{"formula": "C", "sg": "Fd-3m, cubic", "case": "carbon interstitial paired with a substitutional magnesium atom, charge -1, spin 1/2, about Cs symmetry, nucleus: C with 4 C at 1.50 to 1.56 Å, 2.17 Å from the atom with the most spin, mean of 2 alike", "xc": "DD-PBE0 on HSE06 geometries", "carbon-13 contact hyperfine coupling [MHz]": 43.4, "axial component b of the carbon-13 hyperfine tensor (A∥ = a + 2b) [MHz]": 4.05, "N↑ − N↓ in the atom's Voronoi cell [electrons]": 0.035}
{"formula": "4H-SiC", "sg": "P63mc", "case": "Hg on Si's site, 4H polytype, charge 0, spin 1, on the hexagonal site of Si, about Cs symmetry, nucleus: C with 3 Si at 1.84 to 1.85 Å and 1 Hg at 2.21 Å, with the most spin", "xc": "DD-PBE0 on HSE06 geometries", "carbon-13 contact hyperfine coupling [MHz]": 14.9, "axial component b of the carbon-13 hyperfine tensor (A∥ = a + 2b) [MHz]": 18.2, "N↑ − N↓ in the atom's Voronoi cell [electrons]": 0.395}